Simulation summary

[GGA-PBE] PtSbAs (P213): calculated density = 10.36 g/cm³, formation energy with respect to competing phases = 17 meV atom⁻¹, cohesive energy per atom = 4.21 eV per atom, DOS at E_F = 0.03 per eV per atom
[HSE] orthorhombic ordered MnSe0.5S0.5 (Pmc21): magnetic moment per atom = 0.0 μB per atom
[HSE] zinc blende BePo (F-43m): magnetic moment per atom = 0.0 μB per atom
[r²SCAN] monoclinic NaGaH3 (C2/m): calculated density = 2.38 g/cm³, formation energy with respect to competing phases = -2 meV atom⁻¹, cohesive energy per atom = 2.37 eV per atom